{"formula": "Al₇Ga", "sg": "Cmmm", "case": "zinc replacing gallium (ZnGa), 1 of 4 replaced", "xc": "DFT-PBEsol", "electronic DOS in a window of about ±0.4 eV centered on the Fermi energy [states/eV per atom]": 0.400}
{"formula": "Si₃Ge₂C₃(110) surface", "sg": "Fmm2", "case": "thickness t = 4.7 Å", "xc": "vdW-DF-cx", "remark": "doubtful: it includes the strain energy of another functional's geometry", "surface energy [J m⁻²]": 1.56}
{"formula": "ZrTiN2", "sg": "Pmmn", "case": "(010) surface, 8.8 Å film", "xc": "SevenNet-0 (machine-learned potential)", "surface energy [J m⁻²]": 1.18}
{"formula": "TiZrO₄(110) surface", "sg": "Pmc2₁", "case": "thickness t = 3.6 Å", "xc": "DFT-PBEsol", "surface energy [J m⁻²]": 0.41}
{"formula": "In3AlAs4", "sg": "Cm", "case": "(010) surface, 6.3 Å film", "xc": "revTPSS", "remark": "doubtful: it includes the strain energy of another functional's geometry", "surface energy [J m⁻²]": 0.55}
{"formula": "NaK₃TeSO₈", "sg": "P3m1", "xc": "PBE+D3(BJ)", "remark": "doubtful", "hole effective mass m_h* harmonically averaged over directions [m₀]": 5.377}
{"formula": "InGa2P2As", "case": "(100) film, about 8 Å thick (on the ordered crystal's own axes)", "xc": "DFT (LDA)", "ionization potential [eV]": 5.27}
{"formula": "Al₆PN₂As₃", "sg": "P31m", "case": "neutral antisite phosphorus on the nitrogen sublattice (PN), 36 atoms per supercell", "xc": "DFT-HSE06", "calculated largest energy gap near the Fermi level [eV]": 0.836, "calculated E_LUMO − E_HOMO [eV]": 0.836}
{"formula": "ilmenite-type TiZnO₃(0001) surface", "sg": "R3̄", "case": "thickness t = 9.2 Å", "xc": "DFT-PBE", "ionization potential [eV]": 6.42}
{"formula": "Nb₄CN₂(100) surface", "sg": "I4/mmm", "case": "thickness t = 4.4 Å", "xc": "DFT-PBE", "work function φ [eV]": 3.31}
{"formula": "Cu₃Co₇", "sg": "Amm2", "case": "nickel replacing cobalt (NiCo) (site 6 of 7), doped with 7.14% nickel", "xc": "DFT-PBEsol", "electronic DOS in a window of about ±0.4 eV centered on the Fermi energy [states/eV per atom]": 0.919, "degree of spin polarisation around E_F [%]": -58.33, "net magnetic moment of the simulation cell (spin only) [Bohr magnetons]": 21.18, "highest spin moment of any atom [Bohr magnetons]": 1.656}
{"formula": "w-BN(112̄0) surface", "sg": "P6₃mc", "case": "thickness t = 6.4 Å", "xc": "DFT-HSE06", "electron affinity [eV]": 2.31, "experiment": "BN (cubic, F-43m): electron affinity = -0.3 eV"}